Computed values

Copper replacing ruthenium (site 1 of 4) in intermetallic Ru$_7$CoAl$_8$ in Cmmm (1 in 14) was studied in HSE06, where its density of states N(E) averaged over approximately E$_F$ ± 0.4 eV equals 0.401 states/eV per atom.
Within r2SCAN+D3(BJ)-ATM, intermetallic ScPdCu in Cmcm is found to have a density of states N(E) averaged over approximately E$_F$ ± 0.2 eV of 0.675 states/eV per atom.
Within r2SCAN+D3(BJ), a 2D sheet of NbBSe in R-3m (2 layers) is found to have a density of states N(E) averaged over approximately E$_F$ ± 0.2 eV of 0.216 states/eV per atom.
Within HSE06, the (100) surface plane of intermetallic V$_7$Cr in I4/mmm (6.2 Å film) is found to have a calculated E$_{gap}$ of 0.0 eV.
The (100) surface plane of BaAg$_2$GeS$_4$ in I222 (10.0 Å film) was studied in mTASK (remark: doubtful: a label or description may not fit the structure that was computed), where its IP equals 5.2 eV.
Within HSE03, a neutral calcium-site vacancy (site 3 of 4) in Ca$_7$Sn$_2$GeN$_2$ in Cmmm (24-atom cell) is found to have a density of states N(E) averaged over approximately E$_F$ ± 0.4 eV of 0.336 states/eV per atom.
Within r2SCAN+rVV10, the (0001) surface plane of intermetallic Ni$_3$Cu$_2$Al in P-3m1 (18.5 Å film) is found to have a density of states N(E) averaged over approximately E$_F$ ± 0.2 eV of 0.822 states/eV per atom.
Within HSE06, a neutral oxygen-site vacancy in Ca$_2$TiO$_4$ (calcium titanium oxide) in Fddd (28-atom cell, from the pure elements) (remark: doubtful: it includes the strain energy of another functional's geometry) is found to have a ΔE$_f$ of 6.0 eV.
Within HISS, Pb substituting for Ti in TiB in Pnma (6.25% Pb) is found to have a density of states N(E) averaged over approximately E$_F$ ± 0.4 eV of 0.287 states/eV per atom.
Within HISS, the (110) surface plane of intermetallic CoAgCu$_4$ in P4mm (7.3 Å film) (remark: doubtful) is found to have a spin polarization near the Fermi level of -3.45 %.
Within PBEsol, Nb$_2$C (niobium carbide) in Pbcn is found to have a density of states N(E) averaged over approximately E$_F$ ± 0.4 eV of 0.539 states/eV per atom.
CsGdS2 in R-3m was studied in optPBE-vdW, where its maximum local spin moment equals 6.757 μ_B.
Within r2SCAN, a neutral lanthanum-site vacancy in intermetallic LaScSn$_6$ in P4/mmm (32-atom cell, from the pure elements) is found to have a ΔE$_f$ of 2.5 eV.
Tin replacing germanium in Ag$_2$ZnGeSe$_4$ in I-4 (1 in 5) was studied in HSE06 (remark: doubtful: it includes the strain energy of another functional's geometry), where its substitution energy equals -0.2 eV.
Within PBEsol+DMFT, Ir$_2$CoGe$_4$ (iridium cobalt germanide) in C2/m is found to have a largest lasting magnetic moment of any d shell in the paramagnetic regime of 0.082 μ_B, a largest instantaneous d-shell magnetic moment of 1.346 μ_B and an effective mass enhancement of 1.078.
Iodine replacing tellurium in SrPdTe (strontium palladium telluride) in P6$_3$/mmc (1 in 18) was studied in OFR2 (remark: doubtful: it includes the strain energy of another functional's geometry), where its substitution energy equals 1.4 eV.
Within HISS, the (001) surface plane of Au$_{12}$Ge (gold germanide) in Im-3 (11.5 Å film) is found to have an E$_{vac}$ − E$_F$ of 5.0 eV.
Within HSE06, intermetallic Hf$_2$Ni$_4$ZnIn in P-3m1 (remark: doubtful: it includes the strain energy of another functional's geometry) is found to have an E$_f$ of -0.4 eV atom⁻¹.
intermetallic Y$_2$Cu$_2$Ga in Immm was studied in HSE06 (remark: doubtful: it includes the strain energy of another functional's geometry), where its E$_f$ equals -0.4 eV atom⁻¹.
Within HISS, the (110) surface plane of intermetallic EuHg in Pm-3m (13.4 Å film) is found to have a spin polarization near the Fermi level of -6.32 % and a maximum local spin moment of 7.059 μ_B.
P substituting for O in LiNbO3-type ZnGeO3 in R3c (1 in 24) was studied in HSE06, where its unit-cell parameter a equals 5.084 Å, its cell length c equals 13.27 Å, its average distance from the impurity site to the 3 nearest atoms equals 2.197 Å and its relative change in mean atomic volume equals 4.446 %.
CaYSe$_2$ (calcium yttrium selenide) in R-3m was studied in r2SCAN, where its density of states N(E) averaged over approximately E$_F$ ± 0.4 eV equals 0.364 states/eV per atom.
The (110) surface plane of intermetallic Sc$_3$AuGa$_2$ in P4/mmm (7.2 Å film) was studied in rev-vdW-DF2 (remark: doubtful), where its density of states N(E) averaged over approximately E$_F$ ± 0.2 eV equals 0.963 states/eV per atom.
Within PBEsol, Ca substituting for Sr in SrNiSn3 in I4mm (1 in 5) is found to have a density of states N(E) averaged over approximately E$_F$ ± 0.4 eV of 0.352 states/eV per atom.